First-principles data

Compound & System & Theory & Remark & Energy of reaction for ligand uptake [eV] \\
\hline
fluorinated monoclinic ZrO$_2$(-111) surface at a F coverage of 18.0 nm⁻² & reaction Zr(acac)3* + F* + Sn(acac)2(g) → Zr(acac)4* + SnF(acac)(g) at a top Zr atom (originally bonded to 6 F; already out on the surface, 6.4 Å from its lattice site), for a reconstructed variant of the surface, lateral cell area 1.33 nm² & rev-vdW-DF2//r²SCAN+rVV10 & not checked against measurements; a state may be metastable; crowded by its periodic images; the surface has many rebuilt forms, and lower ones may exist; the surface is metastable, as it has a lower form & 0.49 \\
SnO$_2$(110) (rutile, fluorinated, F coverage 9.3 nm⁻²) & reaction Sn(HCOO)3* + F* + HCOOH(g) → Sn(HCOO)4* + HF(g) at a top Sn atom (originally bonded to 5 O and 1 F), 1.29 nm² supercell & RPBE//r²SCAN+rVV10 & not checked against measurements; a state may be metastable; sensitive to the slab's thickness & 0.98 \\